Computed values

near-interface Ti_Al in an a-Al2O3/a-InGaZnO4 stack, 1.3 Å into the amorphous Al2O3 from interface 1 by HISS (remark: one site in one model; shallow levels aren't counted) => equilibrium charge state for EF = E_VBM of a-InGaZnO4 1 e, stable charge state at the CBM of amorphous InGaZnO4 0.00 e
interstitial O near the a-HfO2/a-InGaZnO4 interface, 1.1 Å into the amorphous HfO2 from interface 2, bonded to 1 Hf + 1 O + 1 Zn at charge +2, bonded to 3 Hf at charge -2 by TASK (remark: one site in one model; shallow levels aren't counted; its depth differs with its charge) => equilibrium charge state for EF = E_VBM of a-InGaZnO4 2 e, stable charge state at the CBM of amorphous InGaZnO4 -2 e
N on O's site near the interface of amorphous SiO2 on amorphous InGaZnO4, 3.0 Å into the amorphous InGaZnO4 from interface 1 by HSE06 hybrid DFT (remark: one site in one model; shallow levels aren't counted; includes a wider rearrangement of the stack; its depth differs with its charge) => equilibrium charge state for EF = E_VBM of a-InGaZnO4 7 e, stable charge state at the CBM of amorphous InGaZnO4 -1 e